First-principles data

crystal	symmetry	system	theory	remark	result	measured
thiourea (thiocarbamide) phase VI	Pnma	3 GPa	rVV10	-	conduction-band effective mass 1.70 m₀	-
Pu₃Cd	P4mm	-	PBEsol+SOC	-	total magnetic moment per atom 0.0 Bohr magnetons per atom	-
D019 Fe₃Ge	-	uniaxial [0001] strain of +2.4%	PBEsol+DMFT	-	largest long-lived d-shell local moment in the paramagnetic state 1.443 Bohr magnetons; largest instantaneous d-shell magnetic moment 2.167 Bohr magnetons; quasiparticle mass enhancement factor m*/m_b 3.625	-
C₁₈H₁₀Cl₂	P-1	4 GPa	r²SCAN+rVV10	doubtful	conduction-band effective mass 4.10 m₀	-
VCuO₂	P6₃/mmc	-	hybrid DFT (HSE06)	doubtful: the run may have ended in a false, metastable or unconverged electronic or spin state	highest spin magnetic moment among all atomic sites 0.059 Bohr magnetons	-
ordered Cd₀.₇₅Zn₀.₂₅S	R-3m	-	DFT (r2SCAN)	-	formation energy per atom -0.7 eV per atom	-
TiSn2SSe5	P3m1	-	SCAN	doubtful	conduction-band effective mass 0.81 m₀	-
cuprous azide	I4₁/amd	-	r²SCAN+rVV10	-	V/N 11 Å3/atom	-
MgNiGaO₄	Imma	(100) plane strained biaxially by +1%	mTASK	-	total magnetic moment per atom 0.1 Bohr magnetons per atom	-
CoCu₂Pt₂Pd₄	Imm2	-	PET-OMat-S (machine-learned potential)	-	formation energy per atom -0.1 eV per atom	-
Sr₃In₂O₅Se	P4/mmm	-	hybrid DFT (HSE06)	-	computed lowest direct band-gap energy E_dir 2.007 eV	-
MgAl₂GeN₄	I-42m	-	DFT-PBEsol	-	V/N 11 Å3/atom	-
Sc₂BiSbO₆	R3	-	DFT-PBEsol	-	formation energy per atom -2.5 eV per atom	-
Hg3Al2Se6	R3	-	DFT-PBEsol	-	formation energy per atom -0.5 eV per atom	-
Ti₈NiHg₃	P4/mmm	-	MS1	-	N(E) within ~0.4 eV of E_F 0.895 states/eV per atom	-
CrCo4Rh2Pd	P-4m2	on the lattice of CrIr4Rh2Pd	DFT (r2SCAN)	-	N(E) within ~0.2 eV of E_F 1.111 states/eV per atom; degree of spin polarisation around E_F -38.36 %; highest spin magnetic moment among all atomic sites 2.669 Bohr magnetons	-
TiN	P-6m2	-	MS2	doubtful: it includes the strain energy of another functional's geometry	formation energy per atom -1.5 eV per atom	TiN (osbornite, Fm-3m): formation enthalpy -337.6 kJ/mol, or -1.749 eV/atom (298 K)
Zr₃VSi₄C₈	P1	-	SevenNet-l3i5 (machine-learned potential)	-	formation energy per atom -0.1 eV per atom	-
NbWSi₂C₄	P3m1	-	PET-OMAD-S (machine-learned potential)	-	lowest q = 0 optical phonon frequency ν_opt (minus sign if imaginary) 80.14 cm⁻¹	-
MgGa₂SnN₄	Amm2	-	RPA@r²SCAN	-	energy per atom referenced to the I-42m atomic arrangement 63.23 meV per atom	-
C₆H₁₂N₂S₄	P-1	4 GPa	HISS	-	computed E_gap 1.1 eV	-
Be2Cd3SSe4	I-4m2	+3% biaxial strain in the (001) plane	hybrid DFT (HSE06)	-	computed lowest direct band-gap energy E_dir 2.084 eV; strain energy 8.549 meV per atom; average in-plane stress (σ_xx + σ_yy)/2 (tensile > 0) 2.032 GPa	-
Tl4SnSe8	R3m	-	r²SCAN+rVV10	-	computed E_gap 0.0 eV	-
MnFeZn4	Immm	+2.25% shear strain between [100] and [001]	DFT (r2SCAN)	-	total magnetic moment per atom 1.0 Bohr magnetons per atom	-
AlB2-type TiB2	P6/mmm	-	BLYP	-	N(E) within ~0.2 eV of E_F 0.150 states/eV per atom; avg. Fermi velocity v_F 4.222 10⁵ m/s	-
HfZrS₂Te₂	-	2D sheet, uniaxial strain of +1.5% in the sheet plane, transverse to the shortest primitive vector, no Poisson relaxation	DFT-PBEsol	-	lowest q = 0 optical phonon frequency ν_opt (minus sign if imaginary) 60.43 cm⁻¹	-
molybdenum triboride	R-3m	in the CrB₃ lattice	rMS-RPBEl	-	computed E_gap 0.0 eV	-
ordered In₀.₈₇₅Al₀.₁₂₅Sb	Amm2	uniaxial [010] strain of -2%	DFT (r2SCAN)	-	strain energy 2.832 meV per atom; uniaxial normal stress (compression negative) -1.334 GPa	-
ordered Sn₀.₆Si₀.₄	R-3m	(0001) plane strained biaxially by +1%	DFT-PBEsol	-	N(E) within ~0.2 eV of E_F 0.053 states/eV per atom; strain energy 2.070 meV per atom; average in-plane stress (σ_xx + σ_yy)/2 (tensile > 0) 1.167 GPa	-
NbTa₅Mo₆	Immm	9 GPa	DFT-PBEsol	-	N(E) within ~0.4 eV of E_F 0.660 states/eV per atom	-
Pu2C3-type diyttrium tricarbide	-	8 GPa	DFT (r2SCAN)	-	N(E) within ~0.4 eV of E_F 0.333 states/eV per atom	-
Hf₂Te	C2/m	(001) plane strained biaxially by +3%	MS-PBEl	-	N(E) within ~0.4 eV of E_F 0.722 states/eV per atom	-